Calculated properties

Task: estimate the B2GP-PLYP-D3(BJ)//ωB97X-D3(BJ) result for the gas-phase dissociative ionization e⁻ + MoMeF → MoF⁺ + CH3 + 2 e⁻ (remark: not checked against measurements).
Answer: thermochemical threshold energy at 0 K 10.34 eV